| Formula | Symmetry | System | Method | Remark | Bulk modulus K [GPa] | observed |
|---|---|---|---|---|---|---|
| ordered Sr0.75Ca0.25O | Cmmm | - | DFT (r2SCAN) | - | 98 | - |
| Be2Cd2Se3Te | C2 | - | DFT (r2SCAN) | - | 60 | - |
| FeCu intermetallic | P4/mmm | - | DFT (PBEsol) | - | 170 | - |
| CdHg2ZnTe4 (cadmium mercury zinc telluride) | I-4 | - | Stillinger-Weber (force field) | - | 45 | - |
| MgMnCo2 intermetallic | R-3m | lattice parameters set to MgMnRh2 values | PET-OMat-S (machine-learned potential) | - | 53 | - |
| SrMgAl3 intermetallic | I-4m2 | - | hybrid DFT (HSE06) | - | 51 | - |
| Sr8InN4 | R-3m | - | PET-OMAD-S (machine-learned potential) | - | 21 | - |
| ZrTi3Si3Ge | Pm | - | PET-MAD-S 1.6 (machine-learned potential) | - | 132 | - |
| FePdAl2 intermetallic | P4/mmm | - | DFT (r2SCAN) | - | 185 | - |
| RePt3 intermetallic | P6_3/mmc | - | DFT (r2SCAN) | - | 304 | - |
| Ir3CuZn4 | Cmcm | - | SevenNet-0 (machine-learned potential) | - | 185 | - |
| VMnCoPd intermetallic | Pmmm | - | DFT (r2SCAN) | doubtful | 142 | - |
| WS2 | Pa-3 | - | r2SCAN+rVV10 | - | 161 | WS2 (P63/mmc): bulk modulus 61 GPa |
| Pt2Pd3Cu intermetallic | P4/mmm | - | PET-OMat-S (machine-learned potential) | - | 189 | - |
| Zn6SSe2Te3 | Amm2 | - | DFT (PBEsol) | - | 58 | - |
| WCr2PtC (tungsten chromium platinum carbide) | P4/mmm | - | MACE-MPA-0 (machine-learned potential) | - | 275 | - |